DFT results

A nearest-neighbor Al_Si–Al_Si pair in hafnium orthosilicate (space group I4_1/amd, no. 141) (charge 0, atom: Hf with 7 O at 2.04 to 2.19 Å, 3.2 Å from the defect) was studied in HSE06 ΔSCF on r2SCAN geometries (remark: such values missed their lab check, which had only other elements; the frozen core may make Hf's shifts 10 to 20% too large), where its ΔE_B(Hf 4f) relative to the perfect crystal equals 0.06 eV.
Within r2SCAN ΔSCF on HSE06 geometries, a Hf atom (bonded to 5 O at 1.98 to 2.25 Å; 2.0 Å from the defect's centre; 2.7 Å into the amorphous HfO2 from the SiO2/HfO2 interface nearest the channel's upper face) at an O vacancy (charge 0; 3.5 Å into the amorphous HfO2 from the SiO2/HfO2 interface nearest the channel's upper face) in a stack of HfO2/SiO2 on Si(001) (remark: atoms' shifts narrowly missed their lab check; one small model of the interface; without the defect, a final state kept from drawing electrons into an empty level; a final state kept from drawing electrons into an empty level; the frozen core made Hf's shifts 21% too large in test molecules) is found to have a Hf 4f chemical shift relative to the same atom in the absence of the defect of -0.71 eV.
Within r2SCAN ΔSCF, a nearest-neighbor Mg_Hf–C_O pair in baddeleyite-type hafnium dioxide (charge -2, on the O site with 3 Hf at 2.04 to 2.14 Å, atom: Hf with 6 O at 2.13 to 2.19 Å and 1 C at 2.15 Å, 2.1 Å from the defect) (remark: such values missed their lab check, which had only other elements; the frozen core may make Hf's shifts 10 to 20% too large) is found to have a ΔE_B(Hf 4f) relative to the perfect crystal of -1.22 eV, an initial-state component of the hafnium 4f XPS chemical shift, referenced to the defect-free host of -0.88 eV and a core-hole screening component of the hafnium 4f XPS chemical shift vs. the defect-free crystal of -0.34 eV.
A Hf atom (bonded to 1 F at 1.91 Å and 6 O at 2.00 to 2.70 Å; bonded to the added F; 3.2 Å into the amorphous HfO2 from the interface) at an O dangling bond (backed by one Hf) with F in place of the O (charge 0; 1.5 Å into the amorphous HfO2 from the interface) in a stack of a-HfO2/1L-WS2 heterostructure was studied in r2SCAN ΔSCF on HSE06+D3(BJ) geometries (remark: atoms' shifts narrowly missed their lab check; one small model of the interface; the frozen core made Hf's shifts 21% too large in test molecules), where its Hf 4f BE shift (reference: mean peak position inside the amorphous HfO2, defect absent) equals 0.30 eV.
Hf on Al's site next to interstitial H in rhombohedral LaAlO3 (space group R-3c) (charge 0, atom: Hf with 1 H at 1.88 Å and 6 O at 2.02 to 2.10 Å, part of the defect) was studied in HSE06 ΔSCF on r2SCAN geometries (remark: such values missed their lab check, which had only other elements; the frozen core may make Hf's shifts 10 to 20% too large), where its Hf 4f core-level shift with respect to Hf_Al in the +1 charge state equals -0.50 eV.
Within PBEsol ΔSCF on HSE06 geometries, a Hf atom (bonded to 5 O at 1.96 to 2.17 Å and 1 Si at 3.08 Å; 1.9 Å from the defect's centre; 2.1 Å into the amorphous HfO2 from the interface) at an O vacancy (charge 0; 1.0 Å into the amorphous HfO2 from the interface) in a stack of HfO2/Si(001) (remark: atoms' shifts narrowly missed their lab check; one small model of the interface; a final state kept from drawing electrons into an empty level; the frozen core made Hf's shifts 21% too large in test molecules) is found to have a Hf 4f chemical shift relative to the same atom in the absence of the defect of 0.11 eV, an initial-state contribution to the Hf 4f core-level shift relative to the same atom without the defect of 0.36 eV and a final-state contribution to the Hf 4f core-level shift relative to the same atom without the defect of -0.25 eV.
A Hf atom (bonded to 7 O at 2.05 to 2.32 Å; bonded to the added O; 3.2 Å into the amorphous HfO2 from the interface) at interstitial O (charge 0; 2.8 Å into the amorphous HfO2 from the interface) in a stack of non-crystalline HfO2 layer over a non-crystalline In3GaZn2O8 underlayer was studied in r2SCAN ΔSCF on HSE06 geometries (remark: atoms' shifts narrowly missed their lab check; one small model of the interface; includes a wider rearrangement of the stack; atoms move off their sites; the frozen core made Hf's shifts 21% too large in test molecules), where its Hf 4f BE shift (reference: mean peak position inside the amorphous HfO2, defect absent) equals 0.39 eV.
Within HSE06 ΔSCF, a Hf atom (bonded to 5 O at 1.95 to 2.50 Å and 1 N at 2.22 Å; bonded to the added N; 1.0 Å into the amorphous HfO2 from the interface) at an O vacancy with added NH (charge +5; spin moment 1 μB; 1.3 Å into the amorphous In2O3 from the interface) in a stack of non-crystalline HfO2 layer over a non-crystalline In2O3 underlayer (remark: atoms' shifts narrowly missed their lab check; one small model of the interface; the mean of any spin-split line; includes a wider rearrangement of the stack; atoms move off their sites; the passivant doesn't stay bonded at the defect; the frozen core made Hf's shifts 21% too large in test molecules) is found to have a Hf 4f BE shift (reference: mean peak position inside the amorphous HfO2, defect absent) of 1.07 eV.
Within LAK ΔSCF on r2SCAN geometries, a Hf atom (bonded to 6 O at 2.01 to 2.31 Å and 1 F at 2.08 Å; bonded to the added F; 2.7 Å into the orthorhombic Hf0.5Zr0.5O2 from the electrode's outer plane that the polarization points towards) at F on O's site (3.8 Å into the orthorhombic Hf0.5Zr0.5O2 from the electrode's outer plane that the polarization points towards) in a stack of orthorhombic Hf0.5Zr0.5O2 slab between the (111) surfaces of two TiN electrodes, with a further 5.6 O atoms per square nanometre (remark: atoms' shifts narrowly missed their lab check; one small model of the interface; the oxide has a head-to-head domain wall; without the defect, a final state screened by an electron from the metal, up to 1 eV under the poorly screened one; a final state screened by an electron from the metal, up to 1 eV under the poorly screened one; the frozen core made Hf's shifts 21% too large in test molecules) is found to have a Hf 4f chemical shift relative to the same atom in the absence of the defect of -0.09 eV.
Hf on Zr's site next to a vacancy of O in monoclinic ZrO2 (space group P21/c) (charge 0, on the O site with 4 Zr at 2.15 to 2.27 Å, atom: Hf with 6 O at 2.02 to 2.24 Å, part of the defect) was studied in PBEsol ΔSCF on r2SCAN geometries (remark: such values missed their lab check, which had only other elements; the frozen core may make Hf's shifts 10 to 20% too large), where its Hf 4f core-level shift with respect to Hf_Zr in the 0 charge state equals -0.33 eV.